Calculated properties

Within HSE06, orthorhombic Pb1 Se6 Sr1 Zr2 (#31) is found to have a calculated bandgap energy of 1.20 eV.